First-principles data

crystal & symmetry & functional & result \\
\hline
Na$_{2}$PbF$_{6}$ & P$\bar{3}$1m, No. 162 & r2SCAN meta-GGA & average Bader volume of Na 8.0 Å^3; average Bader volume of Pb 12.9 Å^3; average Bader volume of F 16.4 Å^3 \\
Ag3InGa9 & C2/m & r2SCAN meta-GGA & E$_{f}$ 0.15 eV atom⁻¹ \\